First-principles data

[DFT (r2SCAN)] hexagonal Ga₂Cu₄ZrSc (P6̄m2), (112̄0) facet, t_film = 10.4 Å: electron work function = 4.45 eV
[DFT (r2SCAN)] trigonal AlGa₅P₅As (P3m1), N(P) defect (site 1 of 5), 1 in every 15 substituted: lattice parameter along the a axis = 3.833 angstrom, lattice parameter c = 18.96 angstrom, average distance from the impurity site to the 4 nearest atoms = 2.047 angstrom, per-atom volume change ΔV/V_0 = -2.895 %